First-principles data

Compound; Space group; Functional; Bulk elastic modulus [GPa]
NaBiTe₂; P3m1; PET-OMat-S (machine-learned potential); 15